First-principles data

Formula & Symmetry & Functional & Average distance from the Al site to its 6 nearest neighbors [Å] \\
\hline
monoclinic Al3S4 & No. 12 & DFT (r2SCAN) & 2.472 \\
monoclinic AlCr2NaO8 & No. 12 & hybrid DFT (HSE06) & 1.894 \\
monoclinic AlLaN8Sc6 & No. 12 & DFT (r2SCAN) & 2.197 \\
monoclinic ordered Al0.25Sc0.5In0.25N & No. 10 & DFT (PBEsol) & 2.159 \\